DFT results

With HSE06, we obtain for the V_In× defect in Ba3InS4Cl (I4/mcm) (36-atom supercell) a calculated max. energy gap near EF of 1.543 eV, a calculated energy of the lowest unoccupied state relative to the highest occupied state of 1.543 eV, a cell spin magnetic moment of 1 Bohr magnetons and a largest single-site spin moment (m_max) of 0.429 Bohr magnetons.
With r2SCAN, we obtain for Ti5VGa6 (001) (Immm) (5.8-Å-thick slab) a surface energy σ of 1.6 J m⁻².
Calculations on the Bi_Se defect (site 3 of 4) in InGa7Se4S4 (Pm) (1 out of 8) with r2SCAN+D3(BJ) yield a lattice constant a of 6.487 Å, a unit-cell edge length b of 3.698 Å, a c of 16.08 Å, an avg. dopant–NN distance (3 neighbors) of 2.703 Å and a per-atom volume change ΔV/V0 of 1.813 %.
Calculations on the Hf_Sc defect in ScCo2Sn (Fm-3m) (1 out of 8) with PBEsol yield an average DOS within approximately ±0.4 eV of the Fermi level of 0.530 states/eV per atom, a spin polarisation in the vicinity of the Fermi level of 28.15 %, a cell spin magnetic moment of 9.155 Bohr magnetons and a largest single-site spin moment (m_max) of 0.691 Bohr magnetons.
With r2SCAN-L, we obtain for the Te_Sn defect in Sr3Sn2O7 (Cmcm) (1 out of 4) (remark: doubtful: it includes the strain energy of another functional's geometry) a substitutional energy of 3.2 eV.
With PBEsol+DMFT, we obtain for the (001) surface of VNbO4 (I41/a) (7.6 Å film) a largest persistent d-electron local moment in the paramagnet of 1.924 Bohr magnetons and a largest unscreened (instantaneous) d-shell local moment of 2.126 Bohr magnetons.
Calculations on the V_Ru× defect in RuCuZn2 (P4/mmm) (32-atom supercell, referenced to the pure elements) with PET-MAD-S 1.6 (machine-learned potential) yield a ΔEf of 1.0 eV.
Calculations on the Se_N defect (site 1 of 7) in Al8N7P (Cm) (1 out of 14) with r2SCAN yield a lattice constant a of 21.77 Å, a unit-cell edge length b of 3.248 Å, a c of 5.658 Å, an avg. dopant–NN distance (4 neighbors) of 2.346 Å and a per-atom volume change ΔV/V0 of 5.476 %.
With HISS, we obtain for the (010) surface of Ti5WGe2Si2 (Cmmm) (4.4 Å film) (remark: doubtful) an E_vac − EF of 3.8 eV.
With MS0, we obtain for the v_Ta× defect (site 1 of 4) in VTa4NbC6 (P3m1) (48-atom supercell, referenced to the pure elements) (remark: doubtful: it includes the strain energy of another functional's geometry) a ΔEf of 4.4 eV.
Calculations on the V_Ge× defect in Nb2Ge (I4/mcm) (24-atom supercell) with r2SCAN yield an average DOS within approximately ±0.4 eV of the Fermi level of 0.733 states/eV per atom.
Calculations on a slab model of the (10-10) surface of IrPt2 (~12 Å slab cut parallel to the {211} planes of the cubic parent structure) with PBEsol yield an E_vac − EF of 5.6 eV.
Calculations on the I_Te defect (site 2 of 4) in InGa7Te4S4 (P3m1) (1 out of 12) with LDA (remark: doubtful: it includes the strain energy of another functional's geometry) yield a substitutional energy of 0.3 eV.
With rev-vdW-DF2, we obtain for Al5As2Sb3 (010) (Cm) (8.4-Å-thick slab) (remark: doubtful: it includes the strain energy of another functional's geometry) a surface energy σ of 0.7 J m⁻².
Calculations on Si3Ge2C3 (C2) with GFN1-xTB (tight binding) yield a volume of 14 Å^3/atom.
With HSE06, we obtain for Mn3Fe2Co2 (11-20) (R3m) (4.8-Å-thick slab) a net magnetization of 3.1 Bohr magnetons per atom.
With PBEsol, we obtain for a slab model of the (100) surface of ZrAgAl (thickness of about 11 Å, with substitution of the outermost Ag by Zn) an E_vac − EF of 3.7 eV.
Calculations on ZrIr (Cmcm) with LDA yield a calculated bandgap of 0.0 eV.
Calculations on Mg2HgZnS4 (11-20) (P3m1) (6.0-Å-thick slab) with HSE06 yield an electron affinity of 3.4 eV.
With r2SCAN, we obtain for WC-type NbN (P-6m2) a calculated bandgap of 0.0 eV. Experimentally, NbN (phase not stated) has a band gap of 0 eV (a metal, no gap).
With MS-PBEl, we obtain for the (110) surface of HfTa5Mo4 (P4/mmm) (9.1 Å film) an E_vac − EF of 4.4 eV.
Calculations on the In_Al defect in PuCoAl (P-62m) (16.7% In substitution) with PBEsol+SOC (remark: doubtful) yield an average DOS within approximately ±0.4 eV of the Fermi level of 1.931 states/eV per atom, a cell spin magnetic moment of 24.11 Bohr magnetons, a largest single-site spin moment (m_max) of 4.329 Bohr magnetons and a maximum absolute local orbital moment of 2.437 Bohr magnetons.
With r2SCAN+rVV10, we obtain for CrClBr2 (C2/m) (remark: doubtful) a hole eff. mass (directional harmonic avg.) of 2.287 m_e.
With r2SCAN+rVV10+SOC, we obtain for the Ir_V× defect (site 1 of 3) in V7Ir (I4/mmm) (32-atom supercell, V-rich conditions) (remark: doubtful: it includes the strain energy of another functional's geometry) a ΔEf of 1.2 eV.